Simulation summary

Q: What does unimolecular rate theory on r²SCAN-D4//PBE0-D3(BJ) give for gaseous cyclo[CH2CH2CHCHCHCHCHCH] (10 Pa diluted in 100 Pa N2) (remark: the same calculation in ωB97M-V missed its lab check on main-group rates; faster routes may be missing)?
A: The log k upper limit (base 10, k in s⁻¹) for total one-step unimolecular decomposition at 100 °C is -13.0, the log k upper limit (base 10, k in s⁻¹) for total one-step unimolecular decomposition at 200 °C is -6.7, the log k upper limit (base 10, k in s⁻¹) for total one-step unimolecular decomposition at 300 °C is -2.6, the log k upper limit (base 10, k in s⁻¹) for total one-step unimolecular decomposition at 400 °C is 0.3 and the lower-limit temperature for total one-step unimolecular decomposition at 0.01 s⁻¹ is 320 °C.